{"formula": "WReO6", "case": "sheet, +2.4% biaxial strain in its plane", "xc": "PET-MAD-S 1.6 (machine-learned potential)", "remark": "without LO-TO splitting", "highest optical phonon frequency at Γ [cm-1]": 1052}
{"formula": "monoclinic ordered Sn0.5Ge0.25Si0.25O2", "sg": "C2, #5", "xc": "DFT (PBEsol)", "remark": "without LO-TO splitting", "highest optical phonon frequency at Γ [cm-1]": 990}
{"formula": "RbKAl2H8", "sg": "Cmmm", "xc": "r²SCAN+rVV10", "remark": "without LO-TO splitting", "highest optical phonon frequency at Γ [cm-1]": 1840}
{"formula": "orthorhombic ordered Cd0.75Hg0.25Se0.5Te0.5", "sg": "Pmm2, #25", "xc": "MACE-MPA-0 (machine-learned potential)", "remark": "without LO-TO splitting", "highest optical phonon frequency at Γ [cm-1]": 164}